Simulation summary

Task: estimate the DFT (r2SCAN) result for a random alloy of MgSiP1.267As0.733 [I-42d].
Answer: enthalpy of formation -0.48 eV atom⁻¹

Task: estimate the DFT (r2SCAN) result for a chemically disordered alloy of Pt0.254Fe0.746 [Fm-3m, no. 225] (remark: The cell didn't keep the structure that is given, since it was strained by 25%, so its values are those of a distorted form).
Answer: enthalpy of formation -0.16 eV atom⁻¹

Task: estimate the DFT (r2SCAN) result for a chemically disordered alloy of Y0.125Ga1.875O3 [C2/m, no. 12].
Answer: enthalpy of formation -2.16 eV atom⁻¹

Q: What does DFT (r2SCAN) give for a chemically disordered alloy of Mg0.5Hf0.5B2 [P6/mmm, no. 191]?
A: The enthalpy of formation is -0.58 eV atom⁻¹.

Q: What does DFT (r2SCAN) give for HoNiO3 [Pnma]?
A: The enthalpy of formation is -2.57 eV atom⁻¹.

Q: What does r2SCAN+U give for cubic Fe4Cu3LaO12 [Im-3, no. 204]?
A: The enthalpy of formation is -1.62 eV atom⁻¹.

Q: What does r2SCAN+rVV10 give for a random alloy of Ge0.244Sn0.756Te [Fm-3m] (remark: The cell didn't keep the structure that is given, since the atoms of one kind of site moved 0.12 Å together, so its values are those of a distorted form)?
A: The enthalpy of formation is -0.21 eV atom⁻¹.

Q: What does r2SCAN+rVV10 give for orthorhombic NiTaTe5 [Cmcm, no. 63]?
A: The enthalpy of formation is -0.33 eV atom⁻¹.

Task: estimate the DFT (r2SCAN) result for monoclinic LaP5O14 [P21/c, no. 14].
Answer: enthalpy of formation -2.54 eV atom⁻¹

Task: estimate the DFT (r2SCAN) result for a chemically disordered alloy of CrFeB [I4/mcm, no. 140].
Answer: enthalpy of formation -0.16 eV atom⁻¹

Q: What does DFT (r2SCAN) give for a chemically disordered alloy of Y0.375Gd0.625AlO3 [Pnma, no. 62]?
A: The enthalpy of formation is -3.60 eV atom⁻¹.

Task: estimate the DFT (r2SCAN) result for Y2GeO5 [C2/c].
Answer: enthalpy of formation -3.18 eV atom⁻¹